Calculated properties

With scalar-relativistic r2SCAN, we obtain for the vanadium–lanthanum neutral-atom pair in isolation (most stable electronic state found) an ε<sub>HOMO</sub>(R = 1.3 Å) of -3.66 eV, an ε<sub>HOMO</sub>(R = 1.4 Å) of -3.35 eV, an ε<sub>HOMO</sub>(R = 1.5 Å) of -3.10 eV, an ε<sub>HOMO</sub>(R = 1.6 Å) of -2.78 eV, an ε<sub>HOMO</sub>(R = 1.8 Å) of -2.51 eV and an ε<sub>HOMO</sub>(R = 2 Å) of -3.24 eV.
With LAK on r2SCAN geometries, we obtain for an O atom (bonded to 1 In and 3 Zn; 2.86 Å from the defect) at interstitial H (charge -1; as a hydroxyl; nearest metals Ga at 2.3 Å, Ga at 2.3 Å, Zn at 2.4 Å, Zn at 2.5 Å and In at 3.2 Å) in a-InGaZnO<sub>4</sub> cooled at a rate of 270 × 10¹² K/s (remark: such values missed their lab check; a learned potential made the glass; metals trap two of the electrons, and in HSE06 such forms are almost never as stable as charge +1; includes a lasting rearrangement of the glass) a ¹⁷O quadrupole coupling constant (C_Q) of 2.53 MHz.
Calculations on one H2 molecule in hydrogenated amorphous silicon, with 10% H (modelled as H12Si108) (at one cell's lowest site, centred 2.51 Å from the nearest atom of the undisturbed glass, closest contact H to H 2.24 Å) with rev-vdW-DF2 on r2SCAN+rVV10 geometries (remark: not checked against measurements; a learned potential made the glass; bonds of the glass change) yield an insertion energy (from the gas phase, negative when bound) of 0.15 eV.
Calculations on SO(OH)<sub>2</sub>⁺ → S(OH)<sub>2</sub>⁺ + O (gas phase) (parent molecule: sulfurous acid) with ωB97M-V//ωB97X-D3(BJ) (remark: not checked against measurements) yield a D(0 K) of 3.38 eV.
With LDA, we obtain for AlN:Zn,Ta (4.17 and 2.08 cat%, respectively), layered hexagonal structure with the layers fixed flat (σ = 0, single SQS configuration, Al<sub>45</sub>Zn<sub>2</sub>TaN<sub>48</sub>) (remark: not checked against measurements) an a lattice parameter of 3.286 Å and a lattice constant c of 4.141 Å.
With PBEsol ΔSCF on r2SCAN+rVV10 geometries, we obtain for a surface Co atom (bonded to 9 Co, and to Si and Cl of the adsorbate; 0.2 Å above the adsorbate-free surface's top heavy atom; one of 3 alike) beside reacted Si2Cl6 (split into Cl3Si2 (on Co) and 3 × Cl (on Co)) on clean Co(0001) surface (adsorbate coverage of 1.19 per nm²) (remark: its lab check passed, but had no case like this; other products may be lower; about the mean of a spin-split line) a ΔBE(Co 2p3/2) vs. the substrate peak of -0.19 eV.
Calculations on the etch step (*CH2)(*O)2SiF + HF(g) + HF(g) → (*CH2)(*O)SiF2 + *OH + HF(g) (HF breaking the Si-O back bond, with a second HF as the proton's relay; CH2 in place of one of the site's O neighbours) on OH-terminated SiO<sub>2</sub>(101) (α-cristobalite, single silanols, 4.9 OH nm⁻²) (periodic slab with a lateral area of 1.63 nm²) with HSE06-D3(BJ)//r2SCAN+rVV10 with a CCSD(T) cluster correction (remark: not checked against measurements; a better way to the gas may need less) yield an E<sub>des</sub> of the gaseous product of 0.48 eV.
With r²SCAN, we obtain for an O atom (bonded to 3 In; to 3 In and 1 Zn without the defect; 2.68 Å from the defect) at an O vacancy holding two H (charge 0; as two H on metals; the missing O was bonded to 3 In and 1 Zn; nearest metals In at 2.1 Å, In at 2.1 Å, In at 2.1 Å, In at 3.3 Å and In at 3.8 Å) in amorphous indium gallium zinc oxide with an atomic ratio of In:Ga:Zn = 4:1:1 (remark: such values missed their lab check; a learned potential made the glass; includes a lasting rearrangement of the glass) a ¹⁷O quadrupole coupling constant (C_Q) of 5.65 MHz and a quadrupolar asymmetry of 0.12.
Calculations on the reaction PH3(g) → PH2* + H* (dissociative adsorption; PH2 goes to the Si atom and H to the P atom) at the two atoms of one dimer (bare Si and bare P) on clean Si(001)-2×1 (2.36 nm² cell) with RPBE//r2SCAN+rVV10 (remark: r2SCAN+rVV10 missed its lab check on barriers; a lower path may exist; the adsorbed state is at another site) yield a barrier height referenced to the adsorbed state of 1.00 eV.
With r2SCAN + T-matrix and Boltzmann transport, we obtain for the W interstitial in 2H-AlN (electrically neutral, 1x10^20 defects/cc) (remark: this method missed its lab check) a mean phonon-defect scattering rate at 2 THz (force-constant perturbation only) of 0.21 ns⁻¹, a mean phonon-defect scattering rate at 3 THz (force-constant perturbation only) of 1.2 ns⁻¹, a mean phonon-defect scattering rate at 4 THz (force-constant perturbation only) of 4.5 ns⁻¹, a mean phonon-defect scattering rate at 6 THz (force-constant perturbation only) of 110 ns⁻¹, a mean phonon-defect scattering rate at 8 THz (force-constant perturbation only) of 180 ns⁻¹ and a mean phonon-defect scattering rate at 12 THz (force-constant perturbation only) of 270 ns⁻¹.
Calculations on an In atom (bonded to 5 O; 3.90 Å from the defect) at interstitial H (charge -1; as H on metal; nearest metals In at 1.8 Å, Ga at 1.9 Å, In at 2.8 Å, In at 3.0 Å and In at 3.2 Å) in amorphous In-Ga-Zn oxide (In:Ga:Zn = 3:1:1) with r²SCAN (remark: not checked against measurements; a learned potential made the glass; usually not the lowest form at this charge; without the cell's charged background, about 0.2 eV higher per unit of positive charge; with the core hole its sign may differ) yield an initial-state In 1s binding energy relative to the average for indium in the defect-free film of 0.20 eV and an initial-state In 1s core-level shift (CLS) from the same atom's binding energy in the pristine structure of -0.24 eV.
Calculations on AlHMe2 adsorbed on bare CoSi2(111), ending in a Si-Co-Si trilayer (coverage 0.91 per nm², reacted: split into AlCH3 (on Co and Si), H (on Co and Si) and CH3 (on Si), 1 Al-H and 1 Al-C bonds opened) with r2SCAN+rVV10 (remark: not checked against measurements; counts from the monomer, though the vapour can be largely dimers; other products may be lower) yield a reactive chemisorption energy, gas-phase reference (negative = exothermic) of -3.64 eV.